Computed values

Q: What does r²SCAN+rVV10 give for monoclinic InSe (+3.6% biaxial strain in the (001) plane, other dimensions held)?
A: The energy relative to the unstrained cell is 24.77 meV/atom and the mean in-plane stress, positive in tension is 3.802 GPa.

Task: estimate the PET-OMat-S (machine-learned potential) result for trigonal HgZnBiBr (No. 156).
Answer: formation energy -0.19 eV per atom